[a mean-field microkinetic model on r2SCAN+rVV10//rev-vdW-DF2 (worse than guessing on published processes)] thermally activated molybdenum ALD on (110)-oriented Mo with (η5-C5H5)Mo(CO)3H in the first half-cycle and (CH3)2NNH2 in the second, doses: 10 Pa for 2 s then 100 Pa for 10 s, with 5 s purges (remark: this model missed its lab check; the model has no sink for the precursor's carbon, so any that stays limits growth; no growth of Mo, with solid C favoured; that may be false, as this functional puts deposition too far uphill; not yet steady): net Mo gain per ALD cycle at a substrate temperature of 200 °C = 0.013 atoms/nm²